{"compound": "reaction cyclo[C(C(C)(CH3))CCC(C)CHCH]* → CH3C(C)C(CC)CHCHCC* on Ru(0001)", "method": "optB88-vdW//rev-vdW-DF2", "remark": "the same calculation in rev-vdW-DF2 missed its lab check", "activation energy (Ea) relative to the adsorbed reactant state [eV]": 0.94}
{"compound": "the reaction CH3CH2CH3* → CH3CH2CH2* + H* on Mo(111)", "method": "r2SCAN+rVV10//rev-vdW-DF2", "remark": "the same calculation in rev-vdW-DF2 missed its lab check", "activation energy (Ea) relative to the adsorbed reactant state [eV]": 0.59, "ETS − E(gas-phase reactant) [eV]": 0.07}